First-principles data

Compound & Symmetry & Functional & Remark & Result \\
\hline
TiInMnSe$_{3}$ & P2$_{1}$/m & r2SCAN & With all its spins parallel, the crystal lies 27 meV per spin above this order in r2SCAN, which is far less than in the model. So its spins don't follow the model, and none of these values can be relied on & mean spins with what they induce (Mn) 4.54 μB; mean spins with what they induce (Ti) 0.77 μB \\
FeTi4S8 & C2/m & r2SCAN & - & mean spins with what they induce (Fe) 2.39 μB \\